{"formula": "bond scission NH₃(a) → NH₂(a) + H(a) on Mo(110) with an ethylbenzene adlayer of 1.1 molecules/nm²", "case": "1.75 nm² cell, PhEt: ethylbenzene", "xc": "harmonic transition-state theory on optB88-vdW//rev-vdW-DF2", "remark": "the same calculation in rev-vdW-DF2 missed its lab check on clean surfaces' barriers; any barrier to entering the layer is left out", "log10 of the reaction probability per collision from the gas (300 °C, if the layer doesn't block it)": -0.6}
{"formula": "the reaction HCl* → Cl* + H* on Ir(111) precovered with 5.8 CO per nm²", "case": "1.03 nm² cell", "xc": "harmonic transition-state theory on optB88-vdW//rev-vdW-DF2", "remark": "the same calculation in rev-vdW-DF2 missed its lab check on clean surfaces' barriers; any barrier to entering the layer is left out", "log10 of the reaction probability per collision from the gas (300 °C, if the layer doesn't block it)": -0.3}